Computed values

compound & symmetry & system & method & remark & result \\
\hline
Mg2IrSn & P63/mmc & 193Ir Mössbauer spectrum & DFT-r2SCAN & - & δ(Ir) relative to metallic Ir 0.03 mm/s \\
InGeF3 & P21 & - & DFT-HSE06 & - & calculated minimum direct band gap 3.15 eV; calculated E_g (with SOC) 2.54 eV \\
Li2SbBS4 & Pmn21 & - & DFT-r2SCAN & - & DOS effective mass m_d* of the conduction band 0.54 m_e; CB effective density of states at 300 K 1e+19 cm^-3; CB1–CB2 separation 0.44 eV; hole effective mass 0.35 m_e; m_dh* 2.2 m_e; valence-band effective DOS at 300 K 8.2e+19 cm^-3 \\
ZrCrSi2 & Pbam & - & DFT-r2SCAN & - & elastic tensor component C11 267 GPa; elastic tensor component C12 45.4 GPa; elastic tensor component C13 67.7 GPa; elastic tensor component C22 258 GPa; elastic tensor component C23 77.8 GPa; elastic tensor component C33 330 GPa \\
Sm3Mn4Sn4 & Immm & - & DFT-r2SCAN & 4f levels left out & electronic density of states N(E_F) with SO coupling 0.54 per eV per atom \\
Cs2AgMnSe4 & Fddd & - & r²SCAN+rVV10 & - & calculated energy gap 0.0 eV \\
Cu3Au8Al2 & C2/m & - & DFT-r2SCAN & - & enthalpy of formation -0.1 eV atom⁻¹ \\
LaNi2SnGe & P4/nmm & - & DFT-r2SCAN & - & reflectivity (450 nm) 39 %; reflectivity (550 nm) 46 %; reflectivity (633 nm) 48 %; reflectivity (650 nm) 47 % \\
Mn3CoPt12 & P4/mmm & - & DFT-r2SCAN & - & electronic density of states N(E_F) with SO coupling 0.78 per eV per atom; cohesive energy per atom with spin-orbit coupling (SOC) 5.15 eV atom⁻¹ \\
BaBi2Mo4O16 & C2/c & - & DFT-r2SCAN & - & a-axis hole effective mass 1.1 m_e; effective mass of holes in the b direction 3.1 m_e \\
sodium hexahydroxogermanate(IV) & R-3 & - & r²SCAN+rVV10 & - & enthalpy of formation -1.5 eV atom⁻¹ \\
Na3Tl3NiBr8 & R-3m & - & r²SCAN+U+rVV10 & - & nearest-neighbour Ni–Br distance 2.62 Å; nearest-neighbour Na–Br distance 2.92 Å; nearest-neighbour Tl–Br distance 3.27 Å \\